Computed values

1. HfO2(-111) (monoclinic, hydroxylated, 2.3 terminal OH nm⁻² + 2.3 bridging OH nm⁻²), Hf atom (in C9H23HfN3; bonded to 3 N, and to 2 O of the surface) of the adsorbed product of the step O-Hf(NEtMe)3* + O → O-Hf(NEtMe)2(NMeCHMe)* + OH (earlier: Hf(NEtMe)4 binds at O-H and loses NEtMe as HNEtMe), surface concentration Γ = 0.76 nm⁻²: HSE06 ΔSCF on r²SCAN+rVV10 geometries (remark: its lab check passed, but had no case like this; the product may have lower forms; less sure for a transition metal in a compound) Hf 4f7/2 core-level shift with respect to the substrate line -1.09 eV